We ran r2SCAN on rhombohedral PdSiO₃ [R-3, No. 148] and found that its cell volume per atom is 17 Å³/atom.
When orthorhombic Rh₆InAl₄Sn [Immm, No. 71] is calculated with r2SCAN, the cell volume per atom is 15 Å³/atom.
When triclinic Mg₃Al₄O₉ [P-1, No. 2] is calculated with HSE06, the theoretical minimum direct band gap is 6.67 eV, the density is 3.61 g/cm^3 and the ΔE vs. competing phases is 28 meV atom⁻¹.
When tetragonal Co₄Ni₃Pt₈ [I4/mmm, No. 139] is calculated with PBEsol (remark: the magnetic order is undecided), the net spin moment is 0.8 μ_B/atom.